| crystal | case | method | remark | reactant Ead (negative for exothermic adsorption) [eV] | net energy change from isolated reactants to isolated products [eV] | relative energy of the adsorbed product state before desorption (separated reactants = 0) [eV] | ΔE_des (gaseous product) [eV] |
|---|---|---|---|---|---|---|---|
| hydroxylated α-cristobalite SiO₂(101) (single silanols, 4.9 OH/nm²) | reaction O-Si(SiCl3)Cl2* + N2H4 → O-Si(SiCl3)Cl(NHNH2)* + HCl (co-reactant's ligand exchange; following O-H* + Si2Cl6 → O-Si(SiCl3)Cl2* + HCl; the grafted Si is bonded to one O of the surface; SiCl3 = trichlorosilyl), lateral cell size 1.63 nm² | HSE06-D3(BJ)//r²SCAN+rVV10 with a ωB97M-V cluster correction | not checked against measurements | -1.00 | 0.02 | -0.22 | 0.25 |